DFT results

- nitrided SiO₂ film on the polar 4H-SiC surfaces, Si atom (bonded to 2 O at 1.65 to 1.67 Å, 1 N at 1.77 Å and 1 Si at 2.32 Å; 1.5 Å from the defect's centre; 2.4 Å into the amorphous SiO2 from the interface at the Si face (0001) of 4H-SiC) at an O vacancy (charge 0; 3.0 Å into the amorphous SiO2 from the interface at the Si face (0001) of 4H-SiC) in a stack: HSE (remark: one small model of the interface) intrinsic-atomic-orbital (IAO) charge of Si (ground state) 1.28 e
- Si(001)–SiO₂ interface model 2, Si atom (bonded to 3 O at 1.61 to 1.65 Å and 1 Si at 2.56 Å; 1.3 Å from the defect's centre; 1.5 Å into the amorphous SiO2 from the interface) at an O vacancy (charge 0; 0.2 Å into the amorphous SiO2 from the interface) in a stack: HSE (remark: one small model of the interface) intrinsic-atomic-orbital (IAO) charge of Si (ground state) 1.48 e